DFT results

| Compound | Symmetry | Method | Refractive index at 589 nm in a direction 34° from the a axis | Principal index of refraction at λ = 589 nm with vibration direction 13° from c | Refractive index for 589 nm light polarised parallel to the b-axis |
|---|---|---|---|---|---|
| monoclinic Ag2 Sb1 Se4 Y1 | P2/m | r²SCAN shifted to the HSE06 gap | 4.35 | 5.36 | 5.60 |